Calculated properties

r²SCAN run on rhombohedral Al9Ca2Y (R-3m) (remark: doubtful) finished: N(E) within ~0.4 eV of EF = 0.374 states/eV per atom
HSE run on La5Sn3O (P63/mcm), P substituting for O, 1 in 4 finished: N(E) within ~0.4 eV of EF = 0.403 states/eV per atom
HSE run on cubic TaV4Zr (F-43m) finished: N(E) within ~0.4 eV of EF = 1.232 states/eV per atom
HSE run on Ag3Al5 (P1), neutral Al vacancy (site 3 of 5), 32-atom cell (remark: doubtful) finished: N(E) within ~0.4 eV of EF = 0.297 states/eV per atom
r²SCAN run on orthorhombic Al8Co5CuNi2 (Amm2) finished: N(E) within ~0.4 eV of EF = 0.327 states/eV per atom, spin polarisation of the electronic states near the Fermi level = 14.35 %, highest spin moment of any atom = 0.921 μB, mixing energy relative to NiCu3Al4 and NiCo3Al4 in the Cmmm structure = -18.70 meV per atom
BLYP run on cubic RuTa3 (Pm-3n) finished: N(E) within ~0.4 eV of EF = 0.658 states/eV per atom
GGA-PBEsol run on B2 W0.5Mo0.5 (Pm-3m), neutral W vacancy (V_W), 32-atom supercell finished: N(E) within ~0.4 eV of EF = 0.553 states/eV per atom
HSE run on cubic Fe2MnSi (Fm-3m), Pb dopant on a Si site (Pb_Si), 1 of 8 replaced (remark: doubtful: the result may owe much to the strain of another method's geometry) finished: N(E) within ~0.4 eV of EF = 0.440 states/eV per atom, spin polarisation of the electronic states near the Fermi level = -38.65 %, net μ_spin per cell = 66.48 μB, highest spin moment of any atom = 3.499 μB
HSE run on hexagonal Ru35Zr (P-6m2) finished: N(E) within ~0.4 eV of EF = 0.647 states/eV per atom
GGA-PBEsol run on monoclinic AuIn3Sr2 (Cm) finished: N(E) within ~0.4 eV of EF = 0.474 states/eV per atom
r²SCAN+rVV10+SOC run on TaW3S5Se3 (P3m1) finished: N(E) within ~0.4 eV of EF = 0.179 states/eV per atom
GGA-PBEsol run on tetragonal ordered SrAg2In1.5Al0.5 (P-4m2), neutral Ag-on-In antisite (Ag_In) (4-fold site), 30-atom supercell finished: N(E) within ~0.4 eV of EF = 0.493 states/eV per atom